First-principles data

Within harmonic transition-state theory on optB88-vdW//rev-vdW-DF2, the decomposition of surface-bound AlHBr to surface-bound AlBr and hydrogen adatom on Mo(110) (remark: the same calculation in rev-vdW-DF2 missed its lab check on barriers; a bond is so stretched that an adsorbate may be little more than its pieces) is found to have a lg(k_fwd/s⁻¹) at 200 °C of 12.0, a lg(k_fwd/s⁻¹) at 300 °C of 12.3 and a lg(k_fwd/s⁻¹) at 400 °C of 12.4.
Within harmonic transition-state theory on optB88-vdW//rev-vdW-DF2, the surface reaction Al(C₂H₅)₂(CH₃)_ads → Al(C₂H₅)(CH₃)_ads + C₂H₅_ads on Al₃Ta(110), Al termination (remark: the same calculation in rev-vdW-DF2 missed its lab check on barriers) is found to have a lg(k_fwd/s⁻¹) at 200 °C of 10.8, a lg(k_fwd/s⁻¹) at 300 °C of 11.2, a lg(k_fwd/s⁻¹) at 400 °C of 11.5, a log10(k_rev/s⁻¹) at 300 °C, per site at unit coverages of 10.0 and a log10 of the reaction probability per incident gas molecule at 300 °C of 0.0.
the reaction TaCpN* → TaN* + (Cp)* on N-terminated ε-TaN(10-11) was studied in harmonic transition-state theory on r2SCAN+rVV10//rev-vdW-DF2 (remark: the same calculation in rev-vdW-DF2 missed its lab check on barriers), where its lg(k_fwd/s⁻¹) at 200 °C equals -14.2, its lg(k_fwd/s⁻¹) at 300 °C equals -9.7, its lg(k_fwd/s⁻¹) at 400 °C equals -6.5 and its log10(k_rev/s⁻¹) at 300 °C, per site at unit coverages equals -3.5.
Within harmonic transition-state theory on RPBE//rev-vdW-DF2, decomposition of adsorbed CCHCHCC to adsorbed CHCHCC and adsorbed atomic carbon on Al/Co-terminated CoAl(110) is found to have a lg(k_fwd/s⁻¹) at 200 °C of -7.6, a lg(k_fwd/s⁻¹) at 300 °C of -4.2, a lg(k_fwd/s⁻¹) at 400 °C of -1.8 and a log10(k_rev/s⁻¹) at 300 °C, per site at unit coverages of 3.5.
Within harmonic transition-state theory on RPBE//rev-vdW-DF2, the reaction Ru(cyclo[CH2CHCHCHCHCH])(CO)3* → Ru(CO)3* + cyclo[CH2CHCHCHCHCH]* on Ru/Si-terminated CsCl-type RuSi(110) (remark: only an estimate, as no saddle converged) is found to have a lg(k_fwd/s⁻¹) at 200 °C of 11.1, a lg(k_fwd/s⁻¹) at 300 °C of 11.5, a lg(k_fwd/s⁻¹) at 400 °C of 11.8 and a log10(k_rev/s⁻¹) at 300 °C, per site at unit coverages of 3.1.
Within harmonic transition-state theory on rev-vdW-DF2, the reaction SiCl2SiCl3* → SiCl3* + SiCl2* on Si-terminated TaSi2(10-12) (remark: this method missed its lab check on barriers) is found to have a lg(k_fwd/s⁻¹) at 200 °C of 6.6, a lg(k_fwd/s⁻¹) at 300 °C of 7.6, a lg(k_fwd/s⁻¹) at 400 °C of 8.3 and a log10(k_rev/s⁻¹) at 300 °C, per site at unit coverages of 4.4.
the reaction SiH3N(C(CH3)(NCH3))(CH3)* → SiH2N(C(CH3)(NCH3))(CH3)* + H* on Si-terminated CoSi2(111) was studied in harmonic transition-state theory on RPBE//rev-vdW-DF2 (remark: the saddle is mainly another motion than the bond's breaking; the reactant is unbound in this method, so this means little), where its lg(k_fwd/s⁻¹) at 200 °C equals 6.8, its lg(k_fwd/s⁻¹) at 300 °C equals 7.7 and its lg(k_fwd/s⁻¹) at 400 °C equals 8.4.
Within harmonic transition-state theory on optB88-vdW//rev-vdW-DF2, the reaction Ir(C2H4)(Cp)* → Ir(Cp)* + C2H4* on Ir(111) (remark: the same calculation in rev-vdW-DF2 missed its lab check on barriers; the barrier may be far too high, as the path may not begin at the reactant's lowest pose) is found to have a lg(k_fwd/s⁻¹) at 200 °C of 3.7, a lg(k_fwd/s⁻¹) at 300 °C of 5.5, a lg(k_fwd/s⁻¹) at 400 °C of 6.7 and a log10(k_rev/s⁻¹) at 300 °C, per site at unit coverages of 1.0.